Calculated properties

formula  space group  experimental value  method  remark  computed band gap [eV]
Ga2SbAs  P3m1  GaAs0.5Sb0.5 (alloy, F-43m): band gap 0.81 eV  HSEsol  doubtful: the step to a band edge, which was taken from another method's bands, may not hold here  0.0